Simulation summary

## Ac1 K1 O2 (R-3m, No. 166)
DFT-r2SCAN results
calculated density: 6.14 g/cm^3
formation energy ΔE_cp relative to the most competing phases: -88 meV per atom
cohesive energy (E_coh): 5.29 eV/atom

## Nb1 O16 Tl2 V5 (P21/m, No. 11)
DFT-r2SCAN results
calculated density: 4.80 g/cm^3
formation energy ΔE_cp relative to the most competing phases: 30 meV per atom
cohesive energy (E_coh): 5.69 eV/atom